- W₃SnS₄Se₄ (#6), Cl_S (site 1 of 4), 1 in 8: rVV10 substitution energy E_sub 0.88 eV
- Ti₁₀ZnSb₅ (#5), V_Sb (q = 0) (next to 10 Ti), 32-atom cell, from the pure elements: r2SCAN+SOC (remark: doubtful: it includes the strain energy of another functional's geometry) ΔEf 4.08 eV
- SnGe₄Se₂Te₃ (#160): MACE-MPA-0 (machine-learned potential) (remark: without LO-TO splitting) maximum zone-center phonon frequency (no LO-TO splitting) 176 1/cm
- (112̄0)-oriented In₃AlAs₄ surface (#156), 8.4 Å film: r²SCAN CBM depth below vacuum 3.83 eV
- hcp Ba (P63/mmc), (0001) surface, 10.7 Å film: r²SCAN specific surface energy 0.33 J m-2
- (110)-oriented NbMnIrAl surface (#216), 6.4 Å film: GGA-PBEsol specific surface energy 2.47 J m-2
- FeIr4Al3 (P4/mmm), neutral Ir vacancy, 32-atom cell, from the pure elements: HSE06 (remark: doubtful: it includes the strain energy of another functional's geometry) ΔEf 1.53 eV
- (110)-oriented MgAu₂Sn surface (#225), 7.1 Å film: r2SCAN+SOC (remark: doubtful) N(E) within ~0.2 eV of EF 0.310 states/eV per atom
- Y₄ZnPdAu₂Al₈ (#8): PET-MAD-S 1.6 (machine-learned potential) volume 19.2 Å3/atom
- (110)-oriented Co₃Pt₅ surface (#123), 5.7 Å film: r²SCAN net spin moment 1.07 Bohr magnetons per atom
- SrMg₂In₉ (#123), Au_Mg, 1 in 8: r²SCAN (remark: doubtful: the k-mesh, or the interpolation on it, may be too coarse) cell parameter a 4.768 Å, c lattice constant 13.55 Å, average distance from the dopant site to its 12 nearest neighbors 3.405 Å
- HfMoS₂TeSe (#44): r²SCAN avg. distance from Mo to its 6 NNs 2.572 Å
- Sr3Ca5 (R-3m), (11-20) surface, 8.0 Å film: HSE06 electron work function 2.71 eV
- NaMgSb (P4/nmm), (100) surface, 11.5 Å film: r2SCAN+D4 valence band maximum below the vacuum level 4.35 eV
- Ta₃W₃Mo (#160): r²SCAN volume 16.6 Å3/atom
- Na₂AgBi₃ZrS₈ (#12): HSE06 formation energy -0.83 eV atom⁻¹
- AgGa₃As₂Se₂ (#115), Pb_Ga (next to 2 As and 2 Se), 1 in 12: PET-MAD-S 1.6+D3(BJ) (machine-learned potential) substitution energy E_sub 1.61 eV
- (110)-oriented TiMnRhCo surface (#216), 6.3 Å film: PBEsol+DMFT maximum dynamically screened moment of a d shell in the paramagnetic state 3.866 μ_B, largest unscreened (instantaneous) d-shell local moment 3.969 μ_B
- Sc3Ru3BP2 (P-62m), (10-10) surface, 22.6 Å film: r²SCAN calculated bandgap 0.00 eV
- (100)-oriented Nb₆WPt surface (#139), 6.9 Å film: SOGGA (remark: doubtful: it includes the strain energy of another functional's geometry) specific surface energy 2.74 J m-2
- Tl₄STe (#2): GGA-PBEsol volume 31.5 Å3/atom
- cubic ZrV₂O₇ (#205), As_O (next to 1 V), 1 in 28: vdW-DF-cx (remark: doubtful: it includes the strain energy of another functional's geometry) substitution energy E_sub 5.82 eV
- PbO (#186), freestanding sheet, 4 layers: TASK (remark: doubtful) CBM depth below vacuum 1.14 eV
- Mg2Cd2SeTe3 (R3m), Hg substituting for Cd (next to 4 Te), 1 in 8: r2SCAN+rVV10 (remark: doubtful: it includes the strain energy of another functional's geometry) substitution energy E_sub 0.76 eV